First-principles data

Crystal	Space group	Case	Theory	Remark	Result
orthorhombic Ba2Cl3F	Pmc21	-	DFT-PBEsol	doubtful	harmonic average of the effective mass of holes over crystal directions 2.216 mₑ
orthorhombic PdNiSi2	Pmn21	-	DFT-PBE	-	N(E) within ~0.2 eV of EF 0.249 states/eV per atom
trigonal VTaNbC3	P3m1	-	DFT-r2SCAN	-	lattice constant a 3.107 Å; lattice parameter c 7.529 Å
cubic Al3GaN4	Pm-3m	-	PET-OMat-S (machine-learned potential)	-	mixing energy relative to AlN and GaN in the Fm-3m structure 28.93 meV atom⁻¹
2H delafossite silver aluminium oxide	-	point defect v_Ag^{0}, 32-atom cell	DFT-PBEsol	-	mean outward relaxation of the nearest neighbours around the defect 0.029 Å; largest displacement of a host atom 0.046 Å
Ta (elemental tantalum)	-	slab cut parallel to the (111) plane, about 13 Å thick, with Ti for the outermost Ta	DFT-PBEsol	-	E_vac − EF 3.44 eV
cubic PbNbO3	Pm-3m	-	MS2	-	N(E) within ~0.4 eV of EF 0.379 states/eV per atom
trigonal Mg2SSe(11-20) slab	P3m1	12.5 Å film	DFT-PBE	-	E_surf 0.45 J/m^2